freestanding anatase (I41/amd) TiO2 (112) slab with 2 cation layers, zero adsorbate coverage by r2SCAN+rVV10 (remark: not checked against measurements; these methods wrongly put other TiO2 phases below rutile) → total energy of the uncleaved crystal relative to that of bulk rutile (space group P42/mnm) -4.3 meV per cation